DFT results

a-InGaZnO4 (low density, 4.75 g/cc), O atom (neighbours Zn at 1.84 Å (which has 3 O), Zn at 1.91 Å (4 O), In at 2.02 Å (4 O)), quench 6, defect-free, rearranged to lower energy, 1 eV broadening, energies calibrated to expt. ZnO peak / LAK with a full core hole on r²SCAN geometries (remark: such values missed their lab check; a learned potential made the glass) / X-ray absorption onset E_onset at the O K edge (0.25 Mb criterion): 531.70 eV / center of mass of the O K-edge XAS spectrum between 528 and 548 eV: 538.33 eV / O K-edge XAS peak position (1st of 3 peaks): 534.0 eV / energy of the 2nd of 3 maxima in the oxygen K-edge X-ray absorption spectrum: 537.2 eV / O K-edge XAS peak energy E_peak (3rd of 3): 543.6 eV